Calculated properties

Ru(0001) with adsorbed CF₃CO by rev-vdW-DF2 -> net Bader charge on the adsorbate -0.76 e, work function change on adsorption (one adsorbate per 1.02 nm²) 0.35 eV, highest harmonic wavenumber of the adsorbate 1162 cm-1
clean Si-Co-Si trilayer-terminated CoSi₂(111), S atom (in SH; bonded to H, and to Si and Co of the surface) of reacted H2S (split into SH (on Co and Si) and H (on Co)), coverage 0.91 × 10¹⁴ cm⁻² by r2SCAN ΔSCF on r2SCAN+rVV10 geometries (remark: not checked against measurements; other products may be lower) -> core-level S 2p3/2 binding-energy shift (relative to S bonded to 2 H in gaseous H2S, after adding the adsorbate-free surface's work function) -2.35 eV, initial-state part of the S 2p3/2 shift (relative to S bonded to 2 H in gaseous H2S, after adding the adsorbate-free surface's work function) 1.59 eV, final-state (screening) part of the S 2p3/2 shift (relative to S bonded to 2 H in gaseous H2S, after adding the adsorbate-free surface's work function) -3.94 eV
gaseous SeOBr, name: bromooxoselenium by B2GP-PLYP-D3(BJ)//ωB97X-D3(BJ) (remark: not checked against measurements; a ground state's spin is unsure) -> adiabatic electron affinity 2.31 eV, anion vertical detachment energy 3.99 eV
am-InGaZnO₄ with a surface OH concentration of 6.9 per nm², O atom (in Cl4HOSi2; bonded to H and Si; donating an H bond to O) of the adsorbed product of the step O-Si(SiCl3)Cl2* + H2O → O-Si(SiCl3)Cl(OH)* + HCl (earlier: Si2Cl6 binds at O-H and loses Cl as HCl; SiCl3 = trichlorosilyl), coverage 0.86 × 10¹⁴ cm⁻² by r2SCAN ΔSCF on r2SCAN+rVV10 geometries (remark: its lab check passed, but had no case like this; one small patch, and a learned potential made the glass; the surface is metastable, as it has a lower form; the product may have lower forms) -> core-level O 1s binding energy (from the vacuum level of the adsorbate-free surface, calibrated to one measured line) 536.79 eV, core-level O 1s binding-energy shift (relative to the substrate's own line) 2.24 eV, initial-state part of the O 1s shift (relative to the substrate's own line) 0.44 eV, final-state (screening) part of the O 1s shift (relative to the substrate's own line) 1.80 eV
dried amorphous SiO₂ surface with strained, exposed Si and a free OH density of 1.4 nm⁻², C atom (bonded to 3 H and C; one of 4 alike) of intact adsorbed Hf(NEtMe)4, coverage 0.69 × 10¹⁴ cm⁻² by HSE06 ΔSCF on r2SCAN+rVV10 geometries (remark: its lab check passed, but had no case like this; one small patch, and a learned potential made the glass; the surface is metastable, as it has a lower form; at best metastable, as a reacted form is lower) -> core-level C 1s binding energy (from the vacuum level of the adsorbate-free surface, calibrated to one measured line) 290.20 eV
gaseous As(tBu)Cl2, name: (tert-butyl)dichloroarsine by binary-encounter-Bethe (BEB) theory on Hartree-Fock orbitals with an ωB97M-V threshold (remark: not checked against measurements) -> peak total electron-impact ionization cross section 19.8 Å², electron energy at the peak of the ionization cross section 72 eV
Si-terminated (021) surface of C49-TiSi₂ containing one C-on-Ti point defect at a depth of 4.5 Å, axes a < c < b, C relaxes off the site by rev-vdW-DF2 (remark: the real surface would probably be partly covered by its own adatoms) -> height of C above the clean surface's top atoms -2.83 Å, displacement of C from the lattice site 1.88 Å, distance from C to the nearest Si 1.84 Å, distance from C to the nearest Ti 2.09 Å, Bader charge of C -2.29 e, largest displacement of a host atom 0.36 Å
neutral O atom interacting with a neutral W atom in vacuum, unrestricted formalism, lowest electronic state obtained by scalar-relativistic r2SCAN (remark: spin-contaminated, so the true ground state's may differ) -> net number of unpaired spins (1 Å apart) 0.00, net number of unpaired spins (1.1 Å apart) 0.00, net number of unpaired spins (1.2 Å apart) 0.00, net number of unpaired spins (1.3 Å apart) 0.00, net number of unpaired spins (1.4 Å apart) 0.00, net number of unpaired spins (1.5 Å apart) 0.00
cubic nickel monoaluminide (Pm3̄m, No. 221), solute Ru atoms, rich limits from the elemental reference phases or the onset of spontaneous vacancy formation, neglecting secondary compound phases by optB86b-vdW on r2SCAN geometries (remark: the same calculation in r2SCAN missed its lab check) -> equilibrium activation energy of diffusion by Ni vacancies, from its most stable site (Ni-rich) 4.32 eV, equilibrium activation energy of diffusion by Ni vacancies, from its most stable site (Al-rich) 3.26 eV
germanium-I, substitutional indium impurity (In_{Ge}), charge state -1 by DFT (r2SCAN) -> on-site force constant of In (in any direction) 10.4 eV/Å²
amorphous HfO2 with 6.7 OH per nm², reaction O-H* + AlMe2(OiPr) → O-AlMe(OiPr)* + CH4 (AlMe2(OiPr) = isopropoxodimethylaluminium), 1.19 nm² cell by r2SCAN+rVV10 (remark: not checked against measurements; one patch of a glass that a learned potential made) -> reaction energy (from the separated reactants to the adsorbed products) -3.54 eV, reaction energy (from the separated reactants to the separated products) -3.24 eV, reaction energy (from the separated reactants to the separated products, with the surface annealed) -3.51 eV, desorption energy of the gaseous product 0.30 eV
Si(100)-(2×1):H with one H on each dimer atom, etch step (*Ge)(*Si)(*SiH)SiH + H2O2(g) → (*Si)(*SiH)SiH(OH) + *Ge(OH) (H2O2 breaking the Si-Ge back bond; Ge in place of one of the site's Si neighbours), periodic surface cell, 1.18 nm² in area by ωB97M-V//r2SCAN+rVV10 (remark: not checked against measurements) -> adsorption energy before reaction (negative if bound) -0.30 eV, reaction energy (from the separated reactants to the product) -3.72 eV
amorphous 3:1:2 indium-gallium-zinc oxide, O atom (bonded to 2 In, 1 Ga and 1 Zn; 3.36 Å from the defect) at interstitial H (charge +1; as a hydroxyl; nearest metals Zn at 2.3 Å, Zn at 2.3 Å, Zn at 2.5 Å, In at 2.6 Å and In at 2.7 Å) by LAK on r2SCAN geometries (remark: such values missed their lab check; a learned potential made the glass) -> quadrupole coupling C_Q of ¹⁷O -1.64 MHz
bare TiN(100), reaction [C6H5S]* + Ru(EtCp)2 → EtCp* + [C6H5S]Ru(EtCp) (Ru(EtCp)2 = bis(ethylcyclopentadienyl)ruthenium) at a full inhibitor layer of benzenethiol (bound by PhSH → C6H5S* + ½ H2; 2.8 per nm²), less one molecule per cell,, 1.78 nm² cell by r2SCAN+rVV10 (remark: not checked against measurements) -> reaction energy (from the separated reactants to the separated products) 3.06 eV
CsCl-type RuSi(110) under a thin melt-quenched Al2O3 layer, layer of 52 atoms per nm², mean of 2 samples, 96 Å² surface cell by PBEsol + Boltzmann transport (remark: the same calculation in r2SCAN missed its lab check on pure metals; a learned potential made the layer; a wider cell would probably scatter more) -> diffuseness 1 - p of electron scattering (share of drift momentum lost, 0 if specular) 0.475, added resistivity times thickness per surface of a thick film (averaged over current directions) 14.74 μΩ cm nm, added resistivity times thickness per surface of a thick film (current along [001]) 12.99 μΩ cm nm, added resistivity times thickness per surface of a thick film (current along [1-10]) 16.49 μΩ cm nm
free-standing monolayer 1H-WSe2 with two neighbouring Se vacancies in the upper face, in a periodic sheet of 79 atoms by HSE06+rVV10 on r2SCAN+rVV10 geometries -> highest filled level relative to the vacuum (upper face) -5.62 eV, lowest empty level relative to the vacuum (upper face) -4.10 eV
reaction TiCl(NH₃)(g) + e⁻ → TiCl⁻(g) + NH₃⁺(g) + e⁻ by PBE0-D3(BJ)//ωB97X-D3(BJ) (remark: not checked against measurements; a ground state's spin is unsure) -> thermochemical threshold energy at 0 K 10.15 eV
wurtzite GaN (P63mc), Re on Ga's site, net spin 0 μB at charge +4 and 1 μB at charge +3 by DD-r2SCAN (remark: an unsure charge correction; such barriers missed their lab check, and real ones can be far lower) -> classical capture barrier from the configuration-coordinate curves (hole capture at charge +3) 0.03 eV, Marcus capture barrier (hole capture at charge +3) 0.03 eV
Pt (Fm-3m) by PBEsol + non-self-consistent spin-orbit coupling (remark: not checked against measurements) -> bulk ballistic conductance per area at 300 K (along [1-10]) 1.76 ×10¹⁵ S/m²
surface decomposition of CH₂NH₂* to CH₂NH* + H* on the Si termination of TaSi₂(101̄2) by RPBE//rev-vdW-DF2 -> activation barrier from the adsorbed reactant 1.33 eV
amorphous 1:3:2 indium-gallium-zinc oxide, O atom (bonded to 1 Ga and 3 Zn; to 1 In, 1 Ga and 2 Zn without the defect; 3.82 Å from the defect) at interstitial H (charge +1; as a hydroxyl; nearest metals Ga at 2.5 Å, Zn at 2.7 Å, In at 2.8 Å, Ga at 3.4 Å and Ga at 3.4 Å) by HSE06 on r2SCAN geometries (remark: such values missed their lab check; a learned potential made the glass) -> quadrupole coupling C_Q of ¹⁷O -3.66 MHz
near-interface N vacancy in SiO₂/Si₃N₄, z = 0.3 Å into a-Si₃N₄ (z = 0 at interface 2), bonding neighbors: 3 Si by DFT (r2SCAN) (remark: one site in one model; a metastable level in HSE06; the same calculation in HSE06 missed its lab check) -> transition level above valence band of amorphous Si3N4 (+1/0) 2.61 eV, transition level above valence band of amorphous Si3N4 (0/-1) 1.45 eV
wurtzite Al₀.₇₅Sc₀.₂₅N doped with Si (6.25% of cation sites), charge-compensated by cation vacancies (2.08% of cation sites), (0001) film, equibiaxial strain -3%, one SQS realization (Al₃₂Sc₁₂Si₃N₄₈), single polarization domain by DFT (r2SCAN) (remark: not checked against measurements) -> piezoelectric constant e33 1.35 C/m², piezoelectric constant e31 -0.71 C/m², piezoelectric constant e15 -0.52 C/m², piezoelectric constant e31,f of a clamped film -1.24 C/m²
ZrO₂ in space group Pca2₁ (No. 29), (001) film at +1% in-plane biaxial strain, single-domain switching, polar and nonpolar (spacer) layers trading places by DFT-PBEsol (remark: not checked against measurements) -> switching barrier 43.6 meV per formula unit, spontaneous polarization (half the charge switched along c) 50.8 μC/cm²